bond scission in SiH₃N(CH₃)₂* yielding SiH₂N(CH₃)₂* + H* on TiSi₂(111) (Strukturbericht C54, Si-terminated, 8.8 preadsorbed Si* per nm²), cell cross-section 1.36 nm^2; r²SCAN+rVV10//rev-vdW-DF2 (remark: the same calculation in rev-vdW-DF2 missed its lab check on clean surfaces' barriers; it binds differently on the clean surface); transition-state energy relative to that on the clean surface, both referenced to the gas phase: 0.81 eV
reaction TiCpCl3* → Ti(cyclo[CCHCHCHCH])Cl3* + H* on Al-terminated γ-TiAl(110) precovered with 6.6 H per nm², cell cross-section 1.37 nm^2; r²SCAN+rVV10//rev-vdW-DF2 (remark: the same calculation in rev-vdW-DF2 missed its lab check on clean surfaces' barriers; the layer has a lower arrangement that the search missed; the energy of spin polarization is rev-vdW-DF2's; counts from the reactant's rearranged layer; the top may be too high, as its layer is in a higher form than the reactant's; the slab's lower magnetic state isn't used; it binds differently on the clean surface); transition-state energy relative to that on the clean surface, both referenced to the gas phase: -0.65 eV
scission of SiH₃CH₃* into CH₃* and SiH₃* on Si-terminated MoSi₂ (112) in its tetragonal form, precovered with 16.9 F atoms per nm², cell cross-section 1.24 nm^2; r²SCAN+rVV10//rev-vdW-DF2 (remark: the same calculation in rev-vdW-DF2 missed its lab check on clean surfaces' barriers; the layer has a lower arrangement that the search missed; the surface itself rearranges; the layer rearranges into a higher form than its reference, and a lower one may exist; may include a further rebuilding of the surface; the clean surface was searched harder than the layer; it binds differently on the clean surface); transition-state energy relative to that on the clean surface, both referenced to the gas phase: 2.38 eV
SiH₂Cl₂(ad) → SiH₂Cl(ad) + Cl(ad) on Co/Si-terminated CoSi(100) precovered with CO at 3.4 × 10¹⁴ cm⁻², cell cross-section 1.17 nm^2; optB88-vdW//rev-vdW-DF2 (remark: the same calculation in rev-vdW-DF2 missed its lab check on clean surfaces' barriers; the barrier may be too high, as the path starts above the reactants' lowest state; the clean surface's value is doubtful); transition-state energy relative to that on the clean surface, both referenced to the gas phase: 0.17 eV
dmbd release from adsorbed Ru(dmbd)(CO)₃, Ru(dmbd)(CO)₃* → Ru(CO)₃* + dmbd*, on Ru(10-15) at a NH precoverage of 5.9 nm⁻², 1.69 nm² cell, dmbd: 2,3-dimethylbutadiene; optB88-vdW//rev-vdW-DF2 (remark: the same calculation in rev-vdW-DF2 missed its lab check on clean surfaces' barriers; the layer rearranges into a higher form than its reference, and a lower one may exist; the search may have missed a lower arrangement of the layer; the clean surface was searched harder than the layer); transition-state energy relative to that on the clean surface, both referenced to the gas phase: 1.77 eV
Co(CO)₃(NO)* → Co(CO)₂(NO)* + CO* step on Si-terminated CoSi₂(111) already holding 3.6 CO* per nm², cell cross-section 1.12 nm^2; rev-vdW-DF2 (remark: this method missed its lab check on clean surfaces' barriers; it binds differently on the clean surface; the clean surface's value is doubtful); transition-state energy relative to that on the clean surface, both referenced to the gas phase: -0.27 eV
the reaction MoO2(acac)2* → MoO2(CH3C(O)CHC(CH2)O)(acac)* + H* on Mo(321) precovered with 7.8 O per nm², 1.67 nm² cell, acac: acetylacetonate; optB88-vdW//rev-vdW-DF2 (remark: the same calculation in rev-vdW-DF2 missed its lab check on clean surfaces' barriers; the clean surface was searched harder than the layer; it binds differently on the clean surface); transition-state energy relative to that on the clean surface, both referenced to the gas phase: 3.22 eV
SiH₃Cl* ⟶ SiH₂Cl* + H* on a 19.1 nm⁻² Ir-precovered, Si-terminated IrSi(011) surface (b < a < c), cell cross-section 1.57 nm^2; RPBE//rev-vdW-DF2 (remark: the saddle is mainly another motion than the bond's breaking; the clean surface's value is doubtful); transition-state energy relative to that on the clean surface, both referenced to the gas phase: -0.06 eV
the reaction CH3OH* → CH3O* + H* on Ir(111) precovered with 1.9 (EtCp) per nm², 1.61 nm² cell; RPBE//rev-vdW-DF2 (remark: it binds differently on the clean surface; the clean surface's cell may differ in width); transition-state energy relative to that on the clean surface, both referenced to the gas phase: 0.40 eV
the reaction Al(C2H5)3* → Al(C2H5)2* + C2H5* on Al-terminated RuAl(100) precovered with 2.5 acac per nm², 1.61 nm² cell, acac: acetylacetonate; rev-vdW-DF2 (remark: this method missed its lab check on clean surfaces' barriers; the clean surface's cell may differ in width); transition-state energy relative to that on the clean surface, both referenced to the gas phase: 0.89 eV
the reaction CH3CH(CH3)OH* → CH3CH(CH3)O* + H* on Rh(111) precovered with 1.3 hfac per nm², 1.57 nm² cell, hfac: hexafluoroacetylacetonate; rev-vdW-DF2 (remark: this method missed its lab check on clean surfaces' barriers; the barrier may be too high, as the path starts above the reactants' lowest state; the clean surface's cell may differ in width); transition-state energy relative to that on the clean surface, both referenced to the gas phase: -0.15 eV
bond scission SiHCl₃* → SiHCl₂* + Cl* on Ni/Si-terminated NiSi(111) bearing 1.9 coadsorbed dimethylaminopropoxide (dmap) per nm², 1.54 nm² cell, dmap: 1-dimethylamino-2-propoxide; r²SCAN+rVV10//rev-vdW-DF2 (remark: the same calculation in rev-vdW-DF2 missed its lab check on clean surfaces' barriers; the layer has a lower arrangement that the search missed; the clean surface was searched harder than the layer; the saddle is mainly another motion than the bond's breaking; the clean surface's cell may differ in width); transition-state energy relative to that on the clean surface, both referenced to the gas phase: -0.22 eV
SiH₄* → SiH₃* + H* step on Si-terminated t-WSi₂(112) at a N(CH₃)₂ precoverage of 4.0 nm⁻², cell cross-section 1.24 nm^2; RPBE//rev-vdW-DF2 (remark: it binds differently on the clean surface); transition-state energy relative to that on the clean surface, both referenced to the gas phase: 0.80 eV
reaction Ni(acac)2* → Ni(acac)* + acac* on Al/Ni-terminated NiAl(110) precovered with 11.0 H per nm², 1.64 nm² cell, acac: acetylacetonate; rev-vdW-DF2 (remark: this method missed its lab check on clean surfaces' barriers; the saddle has no imaginary mode on a rigid slab; DFT didn't follow the whole path; the saddle is mainly another motion than the bond's breaking; the clean surface's value is doubtful; it binds differently on the clean surface); transition-state energy relative to that on the clean surface, both referenced to the gas phase: 0.14 eV
reaction Si₂Cl₆* → 2 SiCl₃* on Si-terminated NbSi₂(10-12) precovered with 13.7 Si per nm², cell cross-section 1.53 nm^2; optB88-vdW//rev-vdW-DF2 (remark: the same calculation in rev-vdW-DF2 missed its lab check on clean surfaces' barriers; the layer has a lower arrangement that the search missed; the clean surface's value is doubtful; DFT didn't follow the whole path; it binds differently on the clean surface); transition-state energy relative to that on the clean surface, both referenced to the gas phase: 0.11 eV
SiHCl₃* → SiCl₃* + H* on O-precovered, Si-terminated Mo₃Si(110) (16.3 O/nm²), cell cross-section 1.35 nm^2; r²SCAN+rVV10//rev-vdW-DF2 (remark: the same calculation in rev-vdW-DF2 missed its lab check on clean surfaces' barriers; the surface itself rearranges; counts from the reactant's rearranged layer; the top may be too high, as its layer is in a higher form than the reactant's; the search may have missed a lower arrangement of the layer; may include a further rebuilding of the surface; only an estimate, as no saddle converged; it binds differently on the clean surface; the clean surface's value is doubtful); transition-state energy relative to that on the clean surface, both referenced to the gas phase: 1.23 eV
surface reaction SiH₂I₂* → SiHI₂* + H* on CsCl-type RuSi (110), Ru/Si-terminated, carrying 7.2 Cl per nm² beforehand, cell cross-section 0.97 nm^2; RPBE//rev-vdW-DF2 (remark: the surface itself rearranges; the layer rearranges into a higher form than its reference, and a lower one may exist; it binds differently on the clean surface; the clean surface's value is doubtful); transition-state energy relative to that on the clean surface, both referenced to the gas phase: 2.59 eV
the reaction AlH(CH3)2* → Al(CH3)2* + H* on Al-terminated θ-CuAl2(001) precovered with 2.2 Me-amd per nm², 1.83 nm² cell, Me-amd: N,N'-dimethylacetamidinate; RPBE//rev-vdW-DF2 (remark: the layer has a lower arrangement that the search missed; the clean surface's cell may differ in width); transition-state energy relative to that on the clean surface, both referenced to the gas phase: 0.33 eV
dissociation of adsorbed SiH₃Cl into SiH₂Cl* and H* on Ni-terminated δ-Ni₂Si(100) (lattice parameters b < a < c) bearing 13.4 Si atoms per nm², cell cross-section 1.05 nm^2; r²SCAN+rVV10//rev-vdW-DF2 (remark: the same calculation in rev-vdW-DF2 missed its lab check on clean surfaces' barriers; the surface itself rearranges; it binds differently on the clean surface); transition-state energy relative to that on the clean surface, both referenced to the gas phase: 2.12 eV
the reaction TaI5* → TaI4* + I* on Si-terminated TaSi2(10-12) precovered with 17.7 Ta per nm², 1.53 nm² cell; r²SCAN+rVV10//rev-vdW-DF2 (remark: the same calculation in rev-vdW-DF2 missed its lab check on clean surfaces' barriers; the layer has a lower arrangement that the search missed; the surface itself rearranges; the clean surface was searched harder than the layer; only an estimate, as no saddle converged; a reactant or product has no intact minimum; the clean surface's value is doubtful); transition-state energy relative to that on the clean surface, both referenced to the gas phase: -6.14 eV
ScI₃(ad) → ScI₂(ad) + I(ad) on Al/Sc-terminated Al₃Sc(111) precovered with C₂H₅ at 5.2 × 10¹⁴ cm⁻², cell cross-section 1.16 nm^2; r²SCAN+rVV10//rev-vdW-DF2 (remark: the same calculation in rev-vdW-DF2 missed its lab check on clean surfaces' barriers; the layer rearranges into a higher form than its reference, and a lower one may exist; getting through the layer probably has a higher barrier; only an estimate, as no saddle converged; it binds differently on the clean surface); transition-state energy relative to that on the clean surface, both referenced to the gas phase: 2.59 eV
the reaction CH3* → CH2* + H* on Al-terminated Al3Ti(110) precovered with 12.1 C per nm², 1.4 nm² cell; optB88-vdW//rev-vdW-DF2 (remark: the same calculation in rev-vdW-DF2 missed its lab check on clean surfaces' barriers; the layer has a lower arrangement that the search missed; the surface itself rearranges; counts from the reactant's rearranged layer; the search may have missed a lower arrangement of the layer; may include a further rebuilding of the surface); transition-state energy relative to that on the clean surface, both referenced to the gas phase: -0.40 eV
reaction Rh(CH2CHCH2)(CO)* → Rh(CH2CHCH2)* + CO* on Si-terminated MnP-type RhSi(011) (axes b < a < c) precovered with 6.3 Cl per nm², cell cross-section 1.58 nm^2; RPBE//rev-vdW-DF2 (remark: the barrier may be far too high, as the path may not begin at the reactant's lowest pose; it binds differently on the clean surface; the clean surface's value is doubtful); transition-state energy relative to that on the clean surface, both referenced to the gas phase: 0.76 eV